First-principles data

## Hf3CN2 (P-62m), on the lattice of Nb3CN2
r²SCAN results
mean nearest-neighbour (NN) spacing: 2.239 Å
average nearest-neighbor distance at the 6-coordinate Hf site: 2.240 Å

## monoclinic OsSbS (#14), on the lattice of FeSbS
r²SCAN results
mean nearest-neighbour (NN) spacing: 2.330 Å
average nearest-neighbor distance at the 3-coordinate Os site: 2.277 Å

## tetragonal Sc$_2$S (#129), +1.5% biaxial strain in the (100) plane, other dimensions held
r²SCAN results
mean nearest-neighbour (NN) spacing: 2.561 Å
minimum first-shell coordination distance d$_{min}$ of Sc: 2.553 Å
longest Sc bond length in the first coordination shell: 2.613 Å

## trigonal MnLaAsO$_6$ (#149), on the lattice of LaMnSbO6
HSE results
mean nearest-neighbour (NN) spacing: 1.940 Å
average nearest-neighbor distance at the 6-coordinate As site: 1.860 Å

## monoclinic Cu$_3$AgIr (#8), +3.6% biaxial strain in the (001) plane, other dimensions held
r²SCAN results
mean nearest-neighbour (NN) spacing: 2.622 Å
minimum first-shell coordination distance d$_{min}$ of Ag: 2.775 Å
longest Ag bond length in the first coordination shell: 2.800 Å

## rhombohedral vanadium aluminium carbide (V$_2$AlC) (#166), on the lattice of Ti2AlC
r²SCAN results
mean nearest-neighbour (NN) spacing: 2.286 Å
average nearest-neighbor distance at the 3-coordinate V site: 2.062 Å

## tetragonal Ni$_2$PdHfGe$_2$ (#99), +3% biaxial strain in the (001) plane, other dimensions held
r²SCAN results
mean nearest-neighbour (NN) spacing: 2.494 Å
minimum first-shell coordination distance d$_{min}$ of Pd: 2.565 Å
longest Pd bond length in the first coordination shell: 3.381 Å

## tetragonal Li$_2$KF$_3$ (#139), on the lattice of RbLi2F3
r²SCAN results
mean nearest-neighbour (NN) spacing: 2.063 Å
average nearest-neighbor distance at the 22-coordinate K site: 3.106 Å

## rhombohedral KBrCl$_2$ (#166), +1.5% shear strain between [1-100] and [0001]
r²SCAN results
mean nearest-neighbour (NN) spacing: 2.599 Å
minimum first-shell coordination distance d$_{min}$ of Cl: 2.411 Å
longest Cl bond length in the first coordination shell: 2.411 Å

## tetragonal InAuRa$_2$O$_4$ (#123), +1.5% biaxial strain in the (110) plane, other dimensions held
HSE results
mean nearest-neighbour (NN) spacing: 2.277 Å
minimum first-shell coordination distance d$_{min}$ of In: 2.124 Å
longest In bond length in the first coordination shell: 2.332 Å

## orthorhombic ordered In$_{0.8}$Al$_{0.2}$Sb$_{0.6}$As$_{0.4}$ (#44), on the lattice of Ga4AlSb3As2
r²SCAN results
mean nearest-neighbour (NN) spacing: 2.518 Å
average nearest-neighbor distance at the 4-coordinate In site: 2.596 Å

## orthorhombic Zn$_4$Au (#71), on the lattice of AuAg4
r²SCAN results
mean nearest-neighbour (NN) spacing: 2.872 Å
average nearest-neighbor distance at the 12-coordinate Zn site: 2.903 Å